First-principles data

[r²SCAN+rVV10] a single N adatom on bare TiC(100) (remark: this method missed its lab check on barriers): hopping diffusion barrier E_hop along the lowest-barrier direction = 0.784 eV
[DFT-PBEsol] one adsorbed Au atom on an Ru(10-10) substrate (remark: the same calculation in r2SCAN+rVV10 missed its lab check on barriers): hopping diffusion barrier E_hop along the lowest-barrier direction = 0.243 eV, activation energy for adatom hopping in the second easiest direction = 0.673 eV
[rev-vdW-DF2] a single Al adatom on Si(111), with one F on each top Si atom (remark: the same calculation in r2SCAN+rVV10 missed its lab check on barriers; an idealized termination): hopping diffusion barrier E_hop along the lowest-barrier direction = 0.022 eV
[rev-vdW-DF2] a single P adatom on bare AlN(10-10) (remark: the same calculation in r2SCAN+rVV10 missed its lab check on barriers): hopping diffusion barrier E_hop along the lowest-barrier direction = 1.191 eV, activation energy for adatom hopping in the second easiest direction = 2.060 eV
[rev-vdW-DF2] a single Pd adatom on bare GaAs(110) (remark: the same calculation in r2SCAN+rVV10 missed its lab check on barriers; it lies within the top layers, so is no ordinary adatom): hopping diffusion barrier E_hop along the lowest-barrier direction = 0.458 eV
[r²SCAN+rVV10] one adsorbed Bi atom on an W(211) substrate (remark: this method missed its lab check on barriers; the program warned about an electronic state; the slab's magnetism may be an artefact): hopping diffusion barrier E_hop along the lowest-barrier direction = 0.355 eV, activation energy for adatom hopping in the second easiest direction = 1.326 eV
[r²SCAN+rVV10] Si on 1L 1T-ZrS2 (one adsorbed atom) (remark: this method missed its lab check on barriers; may depend on the cell and k-mesh): hopping diffusion barrier E_hop along the lowest-barrier direction = 0.565 eV